Calculated properties

compound; space group; system; method; remark; calculated energy band gap [eV]; experiment
MgCdCu3Si (magnesium cadmium copper silicide); P6_3mc, #186; -; HSE06; -; 0.00; -
Pt2Ag3 intermetallic; I4/mmm, #139; (101) surface, 5.5 Å thick; HSE06; -; 0.00; -
AuPO4; C2/c, #15; -; PBEsol; -; 1.80; -
Cs2ThI6 (cesium thorium iodide); Fm-3m, #225; (111) surface, 13.7 Å thick; HSE06; -; 4.16; -
BaPb3 intermetallic; -; (0001)-oriented film, ~14 Å thick, outermost Pb replaced by Sb; HISS; -; 0.00; -
W4Mo4Cr intermetallic; Fmmm, #69; (100) surface, 8.8 Å thick; HSE12s; -; 0.00; -
ordered Sc0.6In0.2Ga0.2N; Imm2, #44; -; r2SCAN; -; 1.41; -
Cs2Cd2OSe2(010) slab; C2/m, #12; 8.7 Å thick; HSE06; -; 2.49; -
Sr2VInAl2S8; P-42m, #111; -; HISS; -; 3.54; -
ordered YSc0.5In0.5N2(110) slab; Pmm2, #25; 8.4 Å thick; vdW-DF3-opt2; -; 0.17; -
Bi4SeS3Cl4; Pm, #6; -; r2SCAN+D3(BJ); -; 2.11; -
MgPb2S3 (magnesium lead sulfide); P-3m1, #164; -; r2SCAN; -; 0.73; -
Zn2OS(110) slab; I-42d, #122; 8.7 Å thick; rMS-RPBEl; -; 1.91; ZnO0.5S0.5 (alloy): band gap = 2.6 eV (film)
TiCoSn; Pnma; (010) surface, 8.1 Å film; HISS; -; 0.00; -
ZnGeO3; Ibam, #72; -; PBEsol0; -; 4.96; -
Ti2TaMo6; C2/m; (100) surface, 7.7 Å film; HSE06; -; 0.00; -
V2MoCr intermetallic; Fm-3m, #225; -; r2SCAN+rVV10; -; 0.00; -
Fr2NaLiTe2; P-4m2; -; HSE06; -; 2.52; -
ordered Sc0.2In0.6Ga0.2N(100) slab; Imm2, #44; 3.4 Å thick; r2SCAN+D3(BJ)-ATM; doubtful: the cells may differ in a second way, such as a distortion that only some of them made, so their differences needn't come from the stated change; 1.25; -
Li2Ba2ZrS5; C2/m; (010) surface, 4.0 Å film; HISS+SOC; -; 3.86; -
PdCuZnAl intermetallic; F-43m, #216; (110) surface, 6.3 Å thick; r2SCAN; -; 0.00; -
PbSi2Ge2O9; Ama2, #40; -; HSE06; -; 4.73; -
Ca2Mg2Cu; -; (11-20) film, about 8 Å thick (on the ordered crystal's own axes), with Li for the outermost Ca; r2SCAN; -; 0.00; -
LaRhGa; -; (10-10) film, about 12 Å thick (on the ordered crystal's own axes), with Y for the outermost La; HSE06; -; 0.00; -
CdZn2STe2(11-20) slab; P3m1, #156; 8.5 Å thick; HSE06; -; 2.49; -
Al5P2Sb3; R3m; -; LDA; -; 0.26; -
SiS2; C2/c, #15; -; HSE06+D3(BJ); -; 3.77; -
BaMg2P2O8(10-11) slab; P-3, #147; 4.0 Å thick; HISS; -; 6.59; -
Ag2ZnCoTeO6; C2; -; r2SCAN; -; 0.67; -
Sn3TeSe8; R-3m; sheet, 1 layer; TM; -; 0.50; -
La2OSe2(110) slab; Cmc2_1, #36; 12.0 Å thick; r2SCAN; -; 1.89; -
Ni2Cu; C2/c; (001) surface, 10.1 Å film; r2SCAN+rVV10; -; 0.00; -